First-principles data

With vdW-DF, we obtain for LaAu [Cmcm] (under -0.5% of biaxial strain in the (001) plane) a density of states within about 0.4 eV of the Fermi level of 0.823 states/eV per atom.
With r2SCAN, we obtain for ZnZr2 [Fmmm] a density of states within about 0.4 eV of the Fermi level of 0.837 states/eV per atom.
With PBE, we obtain for Au [Fm-3m] a density of states within about 0.4 eV of the Fermi level of 0.292 states/eV per atom.
Calculations on TaNb₂N₃ [Amm2, No. 38] with LDA yield a density of states within about 0.4 eV of the Fermi level of 0.112 states/eV per atom.
Calculations on Ga₃Al₃N₃As₂P [P31m, No. 157] with r2SCAN yield a density of states within about 0.4 eV of the Fermi level of 0.092 states/eV per atom.
With PBE+D3(BJ), we obtain for In₂NAs [P-4m2, No. 115] (remark: doubtful) a density of states within about 0.4 eV of the Fermi level of 0.147 states/eV per atom.
Calculations on Vac_{Pd}[0] in ThCr2Si2-type LaPd₂As₂ (simulation box of 25 atoms) with PBE yield a density of states within about 0.4 eV of the Fermi level of 0.380 states/eV per atom.
Calculations on a neutral Al vacancy (next to 8 Al, 3 Ti and 1 W) in TiWAl6 [C2/m] (24-atom cell) with r2SCAN yield a density of states within about 0.4 eV of the Fermi level of 0.365 states/eV per atom.
With PBEsol, we obtain for Vac_{La}[0] in LaMnSi₂ [Cmcm, No. 63] (simulation box of 32 atoms) a density of states within about 0.4 eV of the Fermi level of 0.554 states/eV per atom, a spin polarisation near the Fermi level of -20.45 %, a net spin moment of the cell of 14.03 μB and a largest spin moment on one atom of 1.808 μB.
Calculations on GaTa₄Se₈ [F-43m, No. 216] with r2SCAN (remark: doubtful) yield a density of states within about 0.4 eV of the Fermi level of 0.385 states/eV per atom.
With LDA, we obtain for Mo substituting for Zr in Hf2ZrCN2 [I4/mmm] (1 in 5) a density of states within about 0.4 eV of the Fermi level of 0.255 states/eV per atom.
Calculations on Ca_{La} in LaB₆ [Pm-3m, No. 221] (1 of 8 replaced) with PBEsol yield a density of states within about 0.4 eV of the Fermi level of 0.129 states/eV per atom.
Calculations on Pb [Fm-3m, No. 225] with PBEsol (remark: doubtful) yield a density of states within about 0.4 eV of the Fermi level of 0.566 states/eV per atom.
Calculations on Hf_{Ta} (site 2 of 2) in Ti₂NbTa₂C₅ [R3m, No. 160] (16.7% Hf-doped) with PBEsol yield a density of states within about 0.4 eV of the Fermi level of 0.288 states/eV per atom.
With PBE, we obtain for Hf_{Zr} in ZrNbC₂ [P4/mmm, No. 123] (1 of 8 replaced) a density of states within about 0.4 eV of the Fermi level of 0.301 states/eV per atom.
Calculations on Al_{Si} in CoSi₂ [I4/mmm, No. 139] (-1.2% (001) epitaxial strain, dopant fraction 1/16) with PBEsol yield a density of states within about 0.4 eV of the Fermi level of 0.404 states/eV per atom.